{"compound": "pristine β-Ga2O3(010)", "system": "surface Ga atom (bonded to 4 O; 0.7 Å below the adsorbate-free surface's top heavy atom) beside reacted AsH3 (split into AsH2 (on Ga) and H (on O)), coverage 0.73 per nm²", "method": "PBEsol ΔSCF on r2SCAN+rVV10 geometries", "remark": "its lab check passed, but had no case like this; the surface is metastable, as it has a lower form; its calibration, in a metal, may not carry over; other products may be lower", "Ga 2p3/2 binding energy (referenced to the vacuum level of the adsorbate-free surface, calibrated to one measured line) [eV]": 1123.80}
{"compound": "(NH2 + H)/GaN(10-10) (one Ga-NH2 bond per top Ga, one N-H bond per top N)", "system": "surface Ga atom (bonded to 3 N, and to S of the adsorbate; 1.8 Å below the adsorbate-free surface's top heavy atom) beside the adsorbed product of the step NH2* + H2S → SH* + NH3, coverage 1.01 per nm²", "method": "PBEsol ΔSCF on r2SCAN+rVV10 geometries", "remark": "its lab check passed, but had no case like this; its calibration, in a metal, may not carry over; the product may have lower forms", "Ga 2p3/2 binding energy (referenced to the vacuum level of the adsorbate-free surface, calibrated to one measured line) [eV]": 1121.10}
{"compound": "bare In0.5Ga0.5As(110)", "system": "surface Ga atom (bonded to 3 As, and to Cl of the adsorbate; 0.4 Å below the adsorbate-free surface's top heavy atom) beside reacted Si2Cl6 (split into Cl5Si2 (on As) and Cl (on Ga)), coverage 0.69 per nm²", "method": "HSE06 ΔSCF on r2SCAN+rVV10 geometries", "remark": "its lab check passed, but had no case like this; the alloy is an ordered stand-in; its calibration, in a metal, may not carry over; other products may be lower", "Ga 2p3/2 binding energy (referenced to the vacuum level of the adsorbate-free surface, calibrated to one measured line) [eV]": 1121.95}
{"compound": "amorphous InGaZnO4 surface at a coverage of 6.9 OH per nm²", "system": "surface Ga atom (bonded to 3 O, and to N of the adsorbate; 1.5 Å below the adsorbate-free surface's top heavy atom) beside the adsorbed product of the step O-SnMe(NMe2)2* + H2O → O-SnMe(NMe2)(OH)* + HNMe2 (earlier: SnMe(NMe2)3 binds at O-H and loses NMe2 as HNMe2), coverage 0.86 per nm²", "method": "PBEsol ΔSCF on r2SCAN+rVV10 geometries", "remark": "its lab check passed, but had no case like this; one small patch, and a learned potential made the glass; the surface is metastable, as it has a lower form; its calibration, in a metal, may not carry over; the product may have lower forms", "Ga 2p3/2 binding energy (referenced to the vacuum level of the adsorbate-free surface, calibrated to one measured line) [eV]": 1122.03}